Formula & System & Functional & Remark & Result \\
\hline
a-Al$_2$O$_3$ (7.2 F/nm²) & surface Al atom (bonded to 2 F and 3 O; 1.5 Å below the surface's top heavy atom) & HSE06 ΔSCF on r2SCAN+rVV10 geometries & its lab check passed, but had no case like this; one small patch, and a learned potential made the glass; the surface is metastable, as it has a lower form; its calibration, in a metal, may not carry over & Al 2p3/2 photoelectron peak position on a vacuum-referenced binding-energy scale calibrated with one experimental line 81.10 eV \\
bare RuAl (110) substrate & surface Al atom (bonded to 6 Ru and 2 Al, and to Cl and Mo of the adsorbate; level with the adsorbate-free surface's top heavy atom) beside reacted MoCl5 (split into Cl4Mo (on Al and Ru) and Cl (on Al and Ru)), 1.00 nm⁻² coverage & RPBE ΔSCF on r2SCAN+rVV10 geometries & its lab check passed, but had no case like this; its calibration, in a metal, may not carry over; other products may be lower & aluminum 2p3/2 electron binding energy below the Fermi level after calibration against a single experimental peak 72.31 eV \\
bare NiAl (110) substrate & surface Al atom (bonded to 6 Ni and 2 Al, and to O of the adsorbate; 0.2 Å above the adsorbate-free surface's top heavy atom) beside intact adsorbed AlMe2(OiPr), 1.08 nm⁻² coverage & PBEsol ΔSCF on r2SCAN+rVV10 geometries & its lab check passed, but had no case like this; its calibration, in a metal, may not carry over & aluminum 2p3/2 electron binding energy below the Fermi level after calibration against a single experimental peak 72.78 eV \\
bare Al(111) & surface Al atom (bonded to 6 Al, and to Cl of the adsorbate; 0.3 Å above the adsorbate-free surface's top heavy atom) beside the adsorbed product of the step MoOCl4 → MoOCl3* + Cl*, coverage 0.91 per nm² & PBEsol ΔSCF on r2SCAN+rVV10 geometries & its lab check passed, but had no case like this; the product may have lower forms & aluminum 2p3/2 electron binding energy below the Fermi level after calibration against a single experimental peak 73.01 eV; Al 2p3/2 BE shift from the substrate signal 0.36 eV \\
bare AlN(10-10) & surface Al atom (bonded to 3 N, and to C of the adsorbate; 0.2 Å above the adsorbate-free surface's top heavy atom) beside reacted SiHMe3 (split into C2H7Si (on Al and N) and CH3 (on Al)), coverage 1.08 per nm² & PBEsol ΔSCF on r2SCAN+rVV10 geometries & its lab check passed, but had no case like this; its calibration, in a metal, may not carry over; other products may be lower & E$_B$(Al 2p3/2) (adsorbate-free surface E$_{vac}$ = 0, calibrated to one experimental line) 77.84 eV \\